{"compound": "InP", "system": "complex of hydrogen in an interstitial position and nitrogen incorporated on the phosphorus sublattice, 0 charge state, S = 1/2, near-C3v symmetry", "method": "hybrid DFT (HSE06)", "net spin magnetization summed over all H sites [electrons]": 0.21, "net spin magnetization summed over all In sites [electrons]": 0.41, "net spin magnetization summed over all N sites [electrons]": 0.06, "net spin magnetization summed over all P sites [electrons]": 0.32}
{"compound": "WOF₄ + BCl₃ → W(BCl₂O)ClF₄ (addition, gas phase)", "method": "ωB97X-D3(BJ)", "S(products) − S(reactants) at 298 K and 1 bar [J/(mol K)]": -147.8, "ΣZPE(products) − ΣZPE(reactants) [kJ/mol]": 4.8}